Computed values

When the (1 1 0) surface of NbO-type WN (3.9 Å thin film) is calculated with r²SCAN, the specific surface energy is 3.90 J/m².
We ran MACE-MPA-0 (machine-learned potential) on Ga12TeSe5S4 (P2/m) and found that its isotropic aggregate VS is 1.720 km/s and its Debye temperature ΘD from the average sound velocity is 206.3 K.